First-principles data

Cd$_2$SiTe$_4$ (I$\bar{4}$2m, #121), temperature: 300, doping: 20 by scattering in proportion to the density of states in r2SCAN with spin-orbit coupling -> thermoelectric power for 10²⁰ electrons/cm³ at room temperature assuming a relaxation time inversely proportional to the density of states -67 uV/K, Seebeck coefficient at room temperature and a hole concentration of 10²⁰ cm⁻³ (scattering rate proportional to the DOS) -3 uV/K